zinc-blende GaAs (space group F-43m), oxygen–sulfur complex (OAs–SAs), charge +1, spin 1/2, about Cs symmetry, nucleus: As with 4 Ga at 2.45 to 2.47 Å, 10.12 Å from the atom with the most spin by PBEsol on HSE06 geometries (remark: this charge is never the stable one; rough, as it's sensitive to the k-mesh) → ⁷⁵As nuclear quadrupole coupling constant -10.4 MHz